Computed values

## SiF₃-adsorbed α-cristobalite SiO₂ (101) surface, 4.9 single silanol groups/nm², coverage 0.61 per nm², reacted: its Si on 1 O, H came loose from the slab, and in the surface 2 O-H bonds opened and 1 O-H bond formed
r²SCAN+rVV10 results
remark: this method missed its lab check; other products may be lower
reactive adsorption energy from the gas (negative if exothermic): -1.07 eV

## GeCl4 adsorbed on Si(100)-(2×1), with one H on each dimer atom, coverage 0.85 per nm², reacted: split into GeCl3 (on Si) and Cl (on Si), 1 Ge-Cl bond opened
ωB97M-V//r²SCAN+rVV10 results
remark: not checked against measurements; other products may be lower
reactive adsorption energy from the gas (negative if exothermic): -0.95 eV